Computed values

tetragonal LaInO(100) slab [P4/nmm], outermost layer a half-occupied layer of LaInO, subsurface LaInO
functional: r²SCAN
surface relaxation Δz of the outer La atoms (relative to the slab center, outward positive): -0.20 Å
surface relaxation Δz of the outer In atoms (relative to the slab center, outward positive): -0.81 Å
surface relaxation Δz of the outer O atoms (relative to the slab center, outward positive): -0.03 Å

orthorhombic MgGaF₅(010) slab [C222₁], outermost layer 2 F, subsurface Mg
functional: r²SCAN
surface relaxation Δz of the outer F atoms (relative to the slab center, outward positive): -0.08 Å

t-BaSnF₄(001) slab, outermost layer Sn, subsurface 2 F
functional: r2SCAN+rVV10
surface relaxation Δz of the outer Sn atoms (relative to the slab center, outward positive): 0.01 Å

cubic Ti₆Ga₂C(110) slab [Fm-3m], outermost layer a half-occupied layer of Ti, subsurface Ti₂Ga₂C
functional: r²SCAN
surface relaxation Δz of the outer Ti atoms (relative to the slab center, outward positive): -0.17 Å

orthorhombic Co₂Si(001) slab [Pnma], outermost layer Co, subsurface Si
functional: r²SCAN
surface relaxation Δz of the outer Co atoms (relative to the slab center, outward positive): -0.12 Å

Mg2InPN4 [Pmn21], (230) surface, ending in MgIn (out of Mg4In2P2N4) over N, N, Mg3InP2N4 (out of Mg4In2P2N4) and N
functional: r²SCAN
surface relaxation Δz of the outer In atoms (relative to the slab center, outward positive): -0.25 Å
surface relaxation Δz of the outer Mg atoms (relative to the slab center, outward positive): -0.10 Å

tetragonal Y₂ScMgO(110) slab [P4/mmm], outermost layer a half-occupied layer of Y, subsurface ScMgO
functional: r²SCAN
surface relaxation Δz of the outer Y atoms (relative to the slab center, outward positive): 0.02 Å

monoclinic Y₂Mo₂C₃(001) slab [C2/m], outermost layer Mo, subsurface C
functional: r²SCAN
surface relaxation Δz of the outer Mo atoms (relative to the slab center, outward positive): -0.16 Å

tetragonal LaOCl(001) slab, outermost layer Cl, subsurface La
functional: r²SCAN
surface relaxation Δz of the outer Cl atoms (relative to the slab center, outward positive): 0.06 Å

tetragonal CePd₂As₂(001) slab [I4/mmm], outermost layer a half-occupied layer of Pd, subsurface As
functional: r²SCAN
surface relaxation Δz of the outer Pd atoms (relative to the slab center, outward positive): -0.67 Å

tetragonal CsBa₂Cr₂F₁₁(103) slab [I4/mmm], outermost layer a half-occupied layer of F, subsurface 2 F
functional: r2SCAN+U
surface relaxation Δz of the outer F atoms (relative to the slab center, outward positive): -0.19 Å

triclinic FeVO₄·H₂O(001) slab [P-1], outermost layer O, subsurface O and FeH₂
functional: r2SCAN+U
surface relaxation Δz of the outer O atoms (relative to the slab center, outward positive): -0.14 Å

tetragonal MnNi₂Al₃(100) slab [P4/mmm], outermost layer a half-occupied layer of MnNi₂, subsurface 3 Al
functional: r²SCAN
surface relaxation Δz of the outer Mn atoms (relative to the slab center, outward positive): -0.04 Å
surface relaxation Δz of the outer Ni atoms (relative to the slab center, outward positive): -0.19 Å

tetragonal MgPt₅As(100) slab [P4/mmm], outermost layer a half-occupied layer of MgPt₂, subsurface Pt₃As
functional: r²SCAN
surface relaxation Δz of the outer Mg atoms (relative to the slab center, outward positive): -0.04 Å
surface relaxation Δz of the outer Pt atoms (relative to the slab center, outward positive): -0.10 Å

AgFe2Mo3O12 [P-1], (001) surface, ending in 2 O over O and FeO
functional: r2SCAN+U
surface relaxation Δz of the outer O atoms (relative to the slab center, outward positive): 0.00 Å

hexagonal CsNiCl₃(11-20) slab [P6₃/mmc], outermost layer Cl, subsurface CsNiCl
functional: r2SCAN+U+rVV10
surface relaxation Δz of the outer Cl atoms (relative to the slab center, outward positive): -0.08 Å